* a-SiO₂ (4.1 OH/nm²), reaction O-H* + MoO2Cl2 → O-MoO2Cl* + HCl at a full inhibitor layer of butyl(dimethylamino)dimethylsilane (bound by SiMe2(nBu)(NMe2) + H* → SiC6H15* + C2H7N; 2.1 per nm²), less one molecule per cell,, 1.45 nm² cell, gas at 10 Pa: transition-state theory on r2SCAN+rVV10 (remark: not checked against measurements; one patch of a glass that a learned potential made; the slab has a lower form; with estimated vibrations) log10 of the desorption rate constant of the gaseous product in s⁻¹ at 400 °C 12.6, log10 of the probability of reaction per gas-surface collision at 400 °C -5.1